reaction Al(CH3CH(CH2)CH3)(acac)* → Al(acac)* + CH3CH(CH2)CH3* on Al-terminated NiAl(100), acac: acetylacetonate | harmonic transition-state theory on r²SCAN+rVV10//rev-vdW-DF2 (remark: the same calculation in rev-vdW-DF2 missed its lab check on barriers) | log10 of the forward rate constant in s⁻¹ at 200 °C: -3.2 | log10 of the forward rate constant in s⁻¹ at 300 °C: -0.4 | log10 of the forward rate constant in s⁻¹ at 400 °C: 1.5 | log₁₀(k_−1/s⁻¹), reverse step, per site with θ = 1 for each reacting adsorbate, T = 300 °C: 3.6
reaction Rh(acac)(cod)* → Rh(cyclo[CH2CH2CHCHCH2CHCHCH])(acac)* + H* on Rh(111) precovered with 5.7 CO per nm², 1.57 nm² cell, acac: acetylacetonate, cod: 1,5-cyclooctadiene | harmonic transition-state theory on RPBE//rev-vdW-DF2 (remark: may be too fast, as any rise to the separated fragments isn't counted; the reactant is unbound in this method, so this means little) | log10 of the forward rate constant in s⁻¹ at 200 °C: 2.4 | log10 of the forward rate constant in s⁻¹ at 300 °C: 4.2 | log10 of the forward rate constant in s⁻¹ at 400 °C: 5.5